Calculated properties

Task: estimate the GGA-PBE result for 6H-SiC (space group P63mc) (started as P63mc) (remark: doubtful: it includes the strain energy of another functional's geometry).
Answer: energy per atom referenced to the P3m1 structure -0.33 meV/atom